Mg3Zn2O5 (I4/mmm, No. 139), (1 1 0) surface, 6.4 Å film | B3LYP | electron affinity (EA): 1.95 eV
Cu2Zn (C2/m, No. 12), (1 0 0) surface, 15.7 Å film | DFT (LDA) (remark: doubtful: it includes the strain energy of another functional's geometry) | surface formation energy: 1.74 J/m²
CoAg3 (Pm-3m, No. 221) | DFT (PBE) (remark: not the ground state) | cell volume per atom: 16.5 A^3/atom
CdMg3O4 (P-4m2), Al substituting for Mg (site 2 of 2), 1 in 12 | DFT (PBEsol) | substitution energy E_sub: -0.76 eV